Computed values

At the HSE06 level, Cu4Hg [I4/m] shows a near-Fermi-level density of states (DOS, window half-width ≈ 0.2 eV) of 0.228 states/eV per atom.

At the HSE06 level, AlRh4Zn3 [I4/mmm] shows a frequency of the lowest Γ-point optical mode (negative values denote imaginary frequencies) of 136.9 1/cm.

According to PET-MAD-S 1.6 (machine-learned potential), AlNbRh2 [P4/mmm] has a mean atomic volume of 14.6 Å³ per atom.

According to PET-OMat-S (machine-learned potential), ZnPb2HgS4 [P-42m] (on the lattice of ZnCd2HgS4) (remark: without LO-TO splitting) has a top zone-centre optical mode of 346 1/cm.

According to vdW-DF2, Cd2PbSeTe2 [P3m1] has a formation energy per atom of -0.40 eV/atom.

At the optB88-vdW level, Ba3CaTe4 [Cmmm] (+2% biaxial strain in the (001) plane) shows an elastic strain energy of 6.449 meV/atom and a mean in-plane normal stress in the tension-positive convention of 1.206 GPa.

According to PBEsol, LiMoNaSe4 [I-4] has a theoretical direct band gap of 1.357 eV.

According to PBEsol, Cu3Zn2Al [Cmmm] (on the lattice of Au3Zn2Al) has a near-Fermi-level density of states (DOS, window half-width ≈ 0.2 eV) of 0.246 states/eV per atom.

According to r2SCAN, Al2As3Ga [C2221] (on the lattice of GaAl2P3) has a ⟨d_NN⟩ of 2.366 Å and an average distance from the As site to its 4 nearest neighbors of 2.367 Å.

At the r2SCAN level, CdZnSn2O6 [R3] shows a theoretical electronic band gap of 1.97 eV.

According to CAM-B3LYP, InScTe3 [Cmc21] has a theoretical electronic band gap of 3.52 eV.

At the PBEsol+SOC level, B2 LaZn shows a near-Fermi-level density of states (DOS, window half-width ≈ 0.2 eV) of 1.016 states/eV per atom and an avg. Fermi velocity v_F of 4.197 10⁵ m/s.

At the PBEsol level, CdMoN2 [P63mc] (remark: without LO-TO splitting) shows a top zone-centre optical mode of 729 1/cm.

According to MACE-MPA-0 (machine-learned potential), Nb3Ta4 [P6/mmm] (-3.6% biaxial strain in the (0001) plane) has an elastic strain energy of 64.20 meV/atom and a mean in-plane normal stress in the tension-positive convention of -16.59 GPa.

At the optB86b-vdW level, AuInTe4 [C2/m] (+3% biaxial strain in the (001) plane) shows a near-Fermi-level density of states (DOS, window half-width ≈ 0.2 eV) of 0.577 states/eV per atom.

According to HSE06, AgAsTe2Y2 [I-4m2] has a frequency of the lowest Γ-point optical mode (negative values denote imaginary frequencies) of 24.41 1/cm.